We ran RPBE at r2SCAN's lattice on a hydrogen–carbon defect pair (H_i–C_O) in monoclinic hafnia in P21/c, No. 14 (charge -1, at a 4-fold site of O, C1 symmetry, local vibrational mode: the highest of 2, mainly a stretch of C-H) and found that its mode frequency (harmonic) is 2866 cm⁻¹.
When the band of the scissor of CH2 bonded to two C (mixed with the antisymmetric deformation of CH3 bonded to O; one mode per cell) at the reacting site after the step Si-H* + Si(nPr)(OMe)3 → Si-Si(nPr)(OMe)2* + MeOH on H/Si(100)-(2×1) at 1 ML coverage (one H on each dimerized Si) (1.2 nm² surface cell) is calculated with GGA-PBEsol (remark: the product may have lower forms), the harmonic normal-mode frequency is 1398 cm⁻¹.
When a lithium–aluminum defect pair (Li_i–Al_Si) in α-quartz silica in P3221, No. 154 (charge 0, C2 symmetry, local vibrational mode: the only one, mostly of atoms other than the defect's Al, in a phonon gap) is calculated with PBEsol at r2SCAN's lattice (remark: its lab check passed, but had no case like this), the mode frequency (harmonic) is 997 cm⁻¹.
When C on Si's site next to Ti on Si's site in β-Si3N4 in P63/m (charge 0, Cs symmetry, local vibrational mode: the 2nd highest of 2, mostly of atoms other than the defect's C, in a phonon gap) is calculated with RPBE at r2SCAN's lattice (remark: its lab check passed, but had no case like this; may lie within the host's longitudinal optical band), the mode frequency (harmonic) is 768 cm⁻¹.